First-principles data

Crystal; Symmetry; System; Theory; Remark; Result
rhombohedral Sb2Te3; R-3m; Cr on Sb's site; hybrid DFT (HSE06); this method missed its lab check; "highest stable charge 0.00 e; lowest stable charge -1 e"
sinoite (Si₂ON₂); -; substitutional Pb impurity at the Si site (PbSi); r²SCAN with HSE06 band edges; a further charge may be stable; highest stable charge 1 e
wurtzite InN; P6₃mc, hexagonal; substitutional C impurity at the In site (CIn); hybrid DFT (HSE06); "a further charge may be stable; this method missed its lab check"; "highest stable charge 1 e; lowest stable charge 0.00 e"
rhombohedral LaAlO3; R-3c; Cl on O's site; DD-RSH-CAM; "a further charge may be stable; this method missed its lab check"; "highest stable charge 1 e; lowest stable charge 0.00 e"
monoclinic HfO₂; -; substitutional La impurity at the Hf site (LaHf); r²SCAN with HSE06 band edges; this method missed its lab check; "highest stable charge 1 e; lowest stable charge -1 e"
Al₇ScN₈; Cm, monoclinic; substitutional Ti impurity at the Sc site (TiSc), ordered alloy; hybrid DFT (HSE06); this method missed its lab check; "highest stable charge 1 e; lowest stable charge -1 e"
3C-SiC; F-43m, cubic; substitutional H impurity at the C site (HC); r²SCAN with HSE06 band edges; a further charge may be stable; "highest stable charge 3 e; lowest stable charge 0.00 e"
diamond cubic Si; Fd-3m, cubic; Ru interstitial defect (Ruᵢ); hybrid DFT (HSE06); "a lower state may be missing; this method missed its lab check"; highest stable charge 1 e
wurtzite CdSe; P6₃mc, hexagonal; substitutional Br impurity at the Se site (BrSe); DD-RSH-CAM; this method missed its lab check; "highest stable charge 1 e; lowest stable charge 0.00 e"
zinc-blende GeSi; F-43m; Gd on Ge's site; r²SCAN with HSE06 band edges; this method missed its lab check; "highest stable charge 1 e; lowest stable charge -1 e"
monoclinic ZrO₂; P2₁/c, monoclinic; B interstitial defect (Bᵢ); r²SCAN with HSE06 band edges; "a lower state may be missing; a further charge may be stable"; "highest stable charge 3 e; lowest stable charge -1 e"
alpha-quartz SiO₂; -; N interstitial defect (Nᵢ); DD-RSH-CAM; "a lower state may be missing; a further charge may be stable; the carriers may be the host's own; a charge may not be stable; this method missed its lab check"; highest stable charge 3 e
B3 AlP; -; substitutional W impurity at the Al site (WAl); hybrid DFT (HSE06); a charge may not be stable; "highest stable charge 2 e; lowest stable charge -1 e"
α-Si₃N₄; P31c, trigonal; substitutional As impurity at the Si site (AsSi), Wyckoff position 6c, coordinated by 4 N at an average distance of 1.74 Å; r²SCAN with HSE06 band edges; "a further charge may be stable; this method missed its lab check"; "highest stable charge 1 e; lowest stable charge -3 e"
ZrHfO₄; P-1, triclinic; substitutional As impurity at the Hf site (AsHf), ordered alloy; hybrid DFT (HSE06); this method missed its lab check; "highest stable charge 1 e; lowest stable charge -1 e"
TiZrPb₂O₆; R3m, rhombohedral; substitutional As impurity at the O site (AsO), Wyckoff 9b, neighbors Zr ×1, Ti ×1, Pb ×1, avg. distance 2.19 Å; DD-RSH-CAM; "a further charge may be stable; this method missed its lab check"; "highest stable charge 5 e; lowest stable charge -1 e"
2H-WSe₂; P6₃/mmc, hexagonal; F interstitial defect (Fᵢ); r²SCAN+rVV10 with HSE06 band edges; a lower state may be missing; "highest stable charge 0.00 e; lowest stable charge -1 e"
diamond-cubic Ge; Fd-3m; interstitial Mg; hybrid DFT (HSE06); "a lower state may be missing; a further charge may be stable; this method missed its lab check"; "highest stable charge 2 e; lowest stable charge 0.00 e"
rhombohedral GeTe; -; substitutional B impurity at the Te site (BTe); r²SCAN+rVV10 with HSE06 band edges; this method missed its lab check; "highest stable charge 0.00 e; lowest stable charge -3 e"
tetragonal PbTiO3; P4mm; As on O's site, on the 1b site with 1 Ti neighbours at a mean 1.76 Å; hybrid DFT (HSE06); "a further charge may be stable; not checked against measurements"; "highest stable charge 5 e; lowest stable charge -1 e"
GeAsSe; Pnna, orthorhombic; Ni interstitial defect (Niᵢ); hybrid DFT (HSE06); "a lower state may be missing; a further charge may be stable; a charge may not be stable; this method missed its lab check"; highest stable charge 2 e
Al₂MgO₄ spinel; Fd-3m, cubic; substitutional As impurity at the Al site (AsAl); hybrid DFT (HSE06); a further charge may be stable; "highest stable charge 2 e; lowest stable charge -4 e"
α-AlF₃; R-3c, rhombohedral; C interstitial defect (Cᵢ); hybrid DFT (HSE06); "a lower state may be missing; the guest may have taken a host atom's site; a further charge may be stable; this method missed its lab check"; highest stable charge 4 e
α-Al2O3; R-3c; Co on Al's site; r²SCAN with HSE06 band edges; "a further charge may be stable; the carriers may be the host's own; a charge may not be stable; this method missed its lab check"; highest stable charge 2 e
cubic Sc₂O₃; -; substitutional S impurity at the O site (SO); hybrid DFT (HSE06); a further charge may be stable; "highest stable charge 6 e; lowest stable charge 0.00 e"
rock-salt MgO; -; substitutional Nb impurity at the Mg site (NbMg); r²SCAN with HSE06 band edges; a further charge may be stable; "highest stable charge 3 e; lowest stable charge 0.00 e"
GaInZnO₄; R3m, rhombohedral; Mg interstitial defect (Mgᵢ); r²SCAN with HSE06 band edges; "a further charge may be stable; a lower state may be missing"; "highest stable charge 2 e; lowest stable charge 0.00 e"
B3 aluminum arsenide; -; bismuth dopant on an aluminum site; DD-RSH-CAM; -; "highest stable charge 2 e; lowest stable charge 0.00 e"
As₂Se₃; C2/m, monoclinic; substitutional Zn impurity at the As site (ZnAs), 4i Wyckoff site, 6 Se neighbours, mean distance 2.68 Å; r²SCAN+rVV10 with HSE06 band edges; this method missed its lab check; "highest stable charge 0.00 e; lowest stable charge -1 e"
monolayer puckered GeSe (free-standing) containing Sb_Ge; -; -; dielectric-dependent range-separated hybrid r²SCAN; -; "highest stable charge 1 e; lowest stable charge -1 e"
SnZn₂O₄; P4₁22, tetragonal; substitutional Sb impurity at the Sn site (SbSn); hybrid DFT (HSE06); "a further charge may be stable; this method missed its lab check"; "highest stable charge 1 e; lowest stable charge 0.00 e"
3R-MoS₂; R3m, rhombohedral; substitutional As impurity at the Mo site (AsMo); hybrid DFT (HSE06); this method missed its lab check; highest stable charge 0.00 e